First-principles data

Q: What does r2SCAN+rVV10 give for Mg4NiRh(11-20) surface in P6_222, no. 180 (spin polarization neglected)?
A: The surface energy σ is 1.40 J/m2.

Q: What does r2SCAN give for Sr2Zn2In(11-1) surface in C2/c, no. 15?
A: The surface energy σ is 0.67 J/m2.

Task: estimate the r2SCAN result for BaCu2GeS4(10-14) surface in P3_121, no. 152.
Answer: surface energy σ 0.56 J/m2

Task: estimate the r2SCAN+rVV10 result for Tl2GeSe3(10-1) surface in P-1, no. 2.
Answer: surface energy σ 0.21 J/m2

Q: What does r2SCAN+rVV10 give for a (112) slab of CdCl2 (cadmium dichloride) in I-42d, no. 122?
A: The surface energy σ is 0.23 J/m2.

Q: What does r2SCAN give for the (100) surface of SrTi2O5 in Pnma?
A: The surface energy σ is 0.78 J/m2.

Task: estimate the r2SCAN+rVV10 result for Cd4TeSeS2(001) surface in I-42m, no. 121.
Answer: surface energy σ 0.59 J/m2

Q: What does r2SCAN give for C40 HfSn2(11-20) surface?
A: The surface energy σ is 1.18 J/m2.

Task: estimate the r2SCAN+rVV10 result for CuCd2InS4(102) surface in I-42m, no. 121.
Answer: surface energy σ 0.64 J/m2

Task: estimate the r2SCAN result for Pd2Te3(0001) surface in R-3m, no. 166.
Answer: surface energy σ 0.16 J/m2

Task: estimate the r2SCAN result for Y2Ni12Si7(12-31) surface in P-6, no. 174 (spin polarization neglected).
Answer: surface energy σ 1.80 J/m2

Q: What does r2SCAN+rVV10 give for Y5Sb3(10-10) surface in P6_3/mcm, no. 193?
A: The surface energy σ is 1.12 J/m2.

Task: estimate the r2SCAN result for CaIr2Ge2(001) surface in I4/mmm, no. 139.
Answer: surface energy σ 1.03 J/m2

Q: What does r2SCAN give for the (001) surface of ScCu5Ga7 in Imm2?
A: The surface energy σ is 1.03 J/m2.

Q: What does LDA give for Y2Zr3Ge4(001) surface in Pnma, no. 62?
A: The surface energy σ is 1.82 J/m2.

Task: estimate the r2SCAN result for CaPt(101) surface in Cmcm, no. 63.
Answer: surface energy σ 0.86 J/m2